r2SCAN run on Co₁₇Zr₂ (P6₃/mmc) finished: rigidity modulus = 77 GPa, modulus of elasticity = 203 GPa
r2SCAN+rVV10 run on cubic antiperovskite SnBa₃O finished: rigidity modulus = 29 GPa, modulus of elasticity = 71 GPa
r2SCAN run on GaCo₄Mn₃ (R3̄m) finished: rigidity modulus = 107 GPa, modulus of elasticity = 267 GPa
r2SCAN run on Zr₂GeAs₃ (P4̄m2) finished: rigidity modulus = 51 GPa, modulus of elasticity = 132 GPa
r2SCAN+rVV10 run on ordered CdGe₀.₅Si₀.₅As₂ (I4̄) finished: rigidity modulus = 32 GPa, modulus of elasticity = 84 GPa
r2SCAN run on Mn5Fe2 (C2/m) finished: rigidity modulus = 57 GPa, modulus of elasticity = 141 GPa
r2SCAN+rVV10 run on Mg₃TeSe₂ (Cmc2₁) finished: rigidity modulus = 15 GPa, modulus of elasticity = 41 GPa
r2SCAN+rVV10 run on CdIn2S4 (Fd-3m) finished: rigidity modulus = 24 GPa, modulus of elasticity = 65 GPa
r2SCAN run on Nb5Ge3C (P63/mcm) finished: rigidity modulus = 112 GPa, modulus of elasticity = 283 GPa
r2SCAN run on NbCuO₃F (P1̄) finished: rigidity modulus = 51 GPa, modulus of elasticity = 133 GPa
r2SCAN run on Pd₈Ca₇GeTe₈O₄₈ (P3) finished: rigidity modulus = 54 GPa, modulus of elasticity = 139 GPa
r2SCAN run on WV₈In₇O₂₈ (C2) finished: rigidity modulus = 45 GPa, modulus of elasticity = 123 GPa
r2SCAN+rVV10 run on Nb5S2 (I4/mmm) finished: rigidity modulus = 37 GPa, modulus of elasticity = 99 GPa
r2SCAN run on TaGaCa₂O₆ (P2₁/m) finished: rigidity modulus = 96 GPa, modulus of elasticity = 244 GPa
r2SCAN+U run on Ni₂PbF₆ (P3̄1m) finished: rigidity modulus = 27 GPa, modulus of elasticity = 73 GPa
r2SCAN run on Ga₂Sc₅Sb₂ (Cmce) finished: rigidity modulus = 43 GPa, modulus of elasticity = 110 GPa
r2SCAN run on Al31ReO48 (R3) finished: rigidity modulus = 147 GPa, modulus of elasticity = 370 GPa
r2SCAN run on Ca2In2O5 (Pnma) finished: rigidity modulus = 46 GPa, modulus of elasticity = 122 GPa
r2SCAN run on Sc₃AuO₆ (P1̄) finished: rigidity modulus = 80 GPa, modulus of elasticity = 210 GPa
r2SCAN run on La7Rh3 (P63mc) finished: rigidity modulus = 13 GPa, modulus of elasticity = 35 GPa
r2SCAN+rVV10 run on gadolinium trichloride (GdCl₃) (C2/m) finished: rigidity modulus = 6 GPa, modulus of elasticity = 14 GPa
r2SCAN run on La₃PbI₃ (I4₁32) finished: rigidity modulus = 15 GPa, modulus of elasticity = 37 GPa
r2SCAN run on YPd5Al2 (I4/mmm) finished: rigidity modulus = 64 GPa, modulus of elasticity = 167 GPa
r2SCAN+rVV10 run on dicalcium germanate (Ca₂GeO₄) (Pbam) finished: rigidity modulus = 82 GPa, modulus of elasticity = 207 GPa
PBEsol run on Sc3SnB (Pm-3m) finished: rigidity modulus = 73 GPa, modulus of elasticity = 172 GPa
r2SCAN run on Ni₆Er₃Si₂ (Im3̄m) finished: rigidity modulus = 79 GPa, modulus of elasticity = 197 GPa
r2SCAN+rVV10 run on AlCd₂AgSe₂S₂ (Cm) finished: rigidity modulus = 15 GPa, modulus of elasticity = 41 GPa
r2SCAN run on platinum digermanide (PtGe₂) (Pnnm) finished: rigidity modulus = 61 GPa, modulus of elasticity = 158 GPa
r2SCAN+rVV10 run on Sn₃S₄ (R3̄m) finished: rigidity modulus = 18 GPa, modulus of elasticity = 47 GPa
r2SCAN run on Mg16TiAl12 (I-43m) finished: rigidity modulus = 17 GPa, modulus of elasticity = 47 GPa
r2SCAN run on Pd21Pb2P6 (Fm-3m) finished: rigidity modulus = 39 GPa, modulus of elasticity = 110 GPa
r2SCAN run on Fe6Al2B (P-62m) finished: rigidity modulus = 75 GPa, modulus of elasticity = 193 GPa